We ran HSE06 hybrid DFT on K2GeTeS2 [No. 12] and found that its calculated VBM–CBM gap is 2.17 eV.

We ran r²SCAN+U on NiTiP2O8 [No. 14] and found that its average volume per atom is 11.1 Å^3/atom.

We ran r2SCAN meta-GGA on a (310)-oriented Sc3SbS3 surface [No. 214] and found that its E_surf is 0.66 J m⁻².

We ran r2SCAN meta-GGA on GaAlB2O6 [No. 148] and found that its average volume per atom is 8.2 Å^3/atom.

When B3AsO6 [No. 19] is calculated with r2SCAN meta-GGA, the formation enthalpy is -2.20 eV per atom.

When Pd3AuBi2Sb6 [R-3] is calculated with r2SCAN meta-GGA, the bulk modulus K is 88 GPa.

When RbNb2O4 [Amm2] is calculated with r2SCAN meta-GGA, the formation enthalpy is -2.57 eV per atom.

We ran r²SCAN+rVV10 on Ag2GeS3 [P21/c] and found that its density ρ is 4.74 g/cm3, its decomposition energy ΔE_d (compound minus competing phases) is 19 meV atom⁻¹ and its E_coh per atom is 3.55 eV per atom. When Ag2GeS3 (orthorhombic, Cmc21) is measured, the density is 4.828 g/cm³ (calculated from lattice parameters, X-ray).

When AgBaAsS3 [No. 198] is calculated with r2SCAN meta-GGA, the G-modulus is 6 GPa and the Young's modulus is 15 GPa.

We ran r2SCAN meta-GGA on rutile-type zirconia and found that its density ρ is 5.30 g/cm3 and its E_coh per atom is 7.47 eV per atom. Experiment gives ZrO2 (phase not stated) a density of 5.68 g/cm³ (powder, 298 K) and a cohesive energy of 7.573 eV per atom (heats of formation).

We ran r2SCAN meta-GGA on SnTa2ZrC2 [No. 166] and found that its formation enthalpy is -0.66 eV per atom.

When RhCa36N11Te18 [No. 150] is calculated with HSEsol, the net magnetic moment μ is 0.00 Bohr magnetons per atom.